According to r2SCAN, complex of one oxygen vacancy and 2 fluorine atoms near the a-HfO₂/a-InGaZnO₄ interface (depth in a-InGaZnO₄ = 2.4 Å, relative to interface 1) (remark: one site in one model; shallow levels aren't counted; includes a wider rearrangement of the stack) has a stable charge across the gap of amorphous InGaZnO4 of 0.00 e.
At the r2SCAN level, an O vacancy with added H and F near the interface of amorphous Al2O3 on amorphous InGaZnO4 (2.0 Å into the amorphous Al2O3 from interface 1) (remark: one site in one model; shallow levels aren't counted) shows a stable charge across the gap of amorphous InGaZnO4 of 2 e.
At the r2SCAN level, V_O near the a-SiO₂/a-InGaZnO₄ interface (site with 2 In and 2 Zn neighbors in amorphous InGaZnO₄, 6.3 Å away from interface 2) (remark: one site in one model; shallow levels aren't counted; a lower structure may be missing) shows a stable charge across the gap of amorphous InGaZnO4 of 2 e.